near-interface arsenic vacancy at the Al2O3/In0.5Ga0.5As(001) interface with cation termination, depth 4.9 Å into In0.5Ga0.5As from interface 1 (top cation-terminated In0.5Ga0.5As(001)/Al2O3 interface), bonded to 2 Ga and 2 In by r2SCAN (remark: one site in one model; one charge is only metastable; the defect moves or rebonds away from this site; includes a wider rearrangement of the stack; the same calculation in HSE06 missed its lab check) -> -2/-3 CTL relative to the In0.5Ga0.5As VBM 0.90 eV
single indium vacancy near the interface of fully strained In0.5Ga0.5As on (001)-oriented InP, distance from interface 1 into In0.5Ga0.5As = 8.1 Å, 4 bonds to As by r2SCAN (remark: one site in one model; one charge is only metastable; the defect moves or rebonds away from this site; the same calculation in HSE06 missed its lab check) -> 0/-1 CTL relative to the In0.5Ga0.5As VBM -0.05 eV